{"formula": "monoclinic ordered Ta0.5Nb0.5P", "sg": "Pc", "xc": "MACE-MPA-0 (machine-learned potential)", "remark": "without LO-TO splitting", "highest-frequency Γ mode without LO–TO splitting [1/cm]": 309}
{"formula": "tetragonal MgZrSb", "sg": "P4/nmm", "xc": "SOGGA", "remark": "without LO-TO splitting", "highest-frequency Γ mode without LO–TO splitting [1/cm]": 258}
{"formula": "monoclinic Cs2BaI4", "sg": "C2/m", "xc": "PBEsol", "remark": "without LO-TO splitting", "highest-frequency Γ mode without LO–TO splitting [1/cm]": 106}
{"formula": "InAlS3", "sg": "Cmc21", "xc": "rVV10", "remark": "without LO-TO splitting", "highest-frequency Γ mode without LO–TO splitting [1/cm]": 455}
{"formula": "orthorhombic Co2Pt7", "sg": "Fmmm", "xc": "PBEsol", "remark": "without LO-TO splitting", "highest-frequency Γ mode without LO–TO splitting [1/cm]": 222}
{"formula": "orthorhombic Nb2WTiO8", "sg": "Cmmm", "xc": "PET-OMAD-S (machine-learned potential)", "remark": "without LO-TO splitting", "highest-frequency Γ mode without LO–TO splitting [1/cm]": 704}
{"formula": "VIr2", "sg": "I41/amd", "xc": "PET-OMat-S (machine-learned potential)", "remark": "without LO-TO splitting", "highest-frequency Γ mode without LO–TO splitting [1/cm]": 277}
{"formula": "tetragonal Cu2MnSiS4", "sg": "I-42m", "xc": "PBEsol", "remark": "without LO-TO splitting", "highest-frequency Γ mode without LO–TO splitting [1/cm]": 488}
{"formula": "hexagonal Co3Ni2Ag", "sg": "P-6m2", "xc": "PET-OMat-S (machine-learned potential)", "remark": "without LO-TO splitting", "highest-frequency Γ mode without LO–TO splitting [1/cm]": 280}
{"formula": "orthorhombic Fe3RhPd2", "sg": "Cmmm", "xc": "MACE-MPA-0 (machine-learned potential)", "remark": "without LO-TO splitting", "highest-frequency Γ mode without LO–TO splitting [1/cm]": 198}
{"formula": "monoclinic Ca2Ru3O8", "sg": "C2/m", "xc": "MACE-MPA-0 (machine-learned potential)", "remark": "without LO-TO splitting", "highest-frequency Γ mode without LO–TO splitting [1/cm]": 625}
{"formula": "monoclinic ordered PbS0.25Se0.25Te0.5", "sg": "C2/m", "xc": "PBEsol", "remark": "without LO-TO splitting", "highest-frequency Γ mode without LO–TO splitting [1/cm]": 165}
{"formula": "tetragonal Sc5Ag4Zn", "sg": "P4/mmm", "xc": "PBEsol", "remark": "without LO-TO splitting", "highest-frequency Γ mode without LO–TO splitting [1/cm]": 220}
{"formula": "orthorhombic K2Pd3Se4", "sg": "Fmmm", "xc": "SevenNet-0 (machine-learned potential)", "remark": "without LO-TO splitting", "highest-frequency Γ mode without LO–TO splitting [1/cm]": 214}
{"formula": "trigonal CsMnInCl6", "sg": "P312", "xc": "PET-OMat-S (machine-learned potential)", "remark": "without LO-TO splitting", "highest-frequency Γ mode without LO–TO splitting [1/cm]": 254}
{"formula": "hexagonal SrZnOTe", "sg": "P63mc", "xc": "SevenNet-0 (machine-learned potential)", "remark": "without LO-TO splitting", "highest-frequency Γ mode without LO–TO splitting [1/cm]": 492}
{"formula": "tetragonal PdNiAu6", "sg": "I4/mmm", "xc": "r2SCAN", "remark": "without LO-TO splitting", "highest-frequency Γ mode without LO–TO splitting [1/cm]": 193}
{"formula": "Mo2RhNi", "sg": "I4/mmm", "xc": "PBEsol", "remark": "without LO-TO splitting", "highest-frequency Γ mode without LO–TO splitting [1/cm]": 228}
{"formula": "tetragonal Ba2HfSe4", "sg": "I4/mmm", "xc": "PET-OMAD-S (machine-learned potential)", "remark": "without LO-TO splitting", "highest-frequency Γ mode without LO–TO splitting [1/cm]": 239}
{"formula": "tetragonal NiZrGeAs", "sg": "P4/nmm", "xc": "MACE-MPA-0 (machine-learned potential)", "remark": "without LO-TO splitting", "highest-frequency Γ mode without LO–TO splitting [1/cm]": 247}
{"formula": "triclinic RbCl3", "sg": "P-1", "xc": "PET-OMat-S (machine-learned potential)", "remark": "without LO-TO splitting", "highest-frequency Γ mode without LO–TO splitting [1/cm]": 291}
{"formula": "Nb3W4", "sg": "R-3m", "xc": "PET-MAD-S 1.6 (machine-learned potential)", "remark": "without LO-TO splitting", "highest-frequency Γ mode without LO–TO splitting [1/cm]": 210}
{"formula": "orthorhombic La6PtZn5", "sg": "Cmmm", "xc": "SevenNet-0 (machine-learned potential)", "remark": "without LO-TO splitting", "highest-frequency Γ mode without LO–TO splitting [1/cm]": 127}
{"formula": "ZrAg5", "sg": "C2/m", "xc": "PBEsol", "remark": "without LO-TO splitting", "highest-frequency Γ mode without LO–TO splitting [1/cm]": 190}
{"formula": "rhombohedral BaPdAgZn", "sg": "R3m", "xc": "PBEsol", "remark": "without LO-TO splitting", "highest-frequency Γ mode without LO–TO splitting [1/cm]": 185}
{"formula": "WRu5", "sg": "P-62m", "xc": "MACE-MPA-0 (machine-learned potential)", "remark": "without LO-TO splitting", "highest-frequency Γ mode without LO–TO splitting [1/cm]": 194}
{"formula": "rhombohedral Sc4AgIn2Ga", "sg": "R-3m", "xc": "PBEsol", "remark": "without LO-TO splitting", "highest-frequency Γ mode without LO–TO splitting [1/cm]": 219}
{"formula": "tetragonal Ir2ZnGa", "sg": "P4/mmm", "xc": "MACE-MPA-0 (machine-learned potential)", "remark": "without LO-TO splitting", "highest-frequency Γ mode without LO–TO splitting [1/cm]": 227}
{"formula": "tetragonal WRh2Cu", "sg": "I4/mmm", "xc": "PBEsol", "remark": "without LO-TO splitting", "highest-frequency Γ mode without LO–TO splitting [1/cm]": 236}
{"formula": "tetragonal CsNaPo", "sg": "P4/nmm", "xc": "PET-MAD-S 1.6 (machine-learned potential)", "remark": "without LO-TO splitting", "highest-frequency Γ mode without LO–TO splitting [1/cm]": 166}
{"formula": "tetragonal LaIr2GeP", "sg": "P4/nmm", "xc": "PET-OMat-S (machine-learned potential)", "remark": "without LO-TO splitting", "highest-frequency Γ mode without LO–TO splitting [1/cm]": 405}
{"formula": "SrCa8Bi6", "sg": "R-3", "xc": "PBEsol", "remark": "without LO-TO splitting", "highest-frequency Γ mode without LO–TO splitting [1/cm]": 194}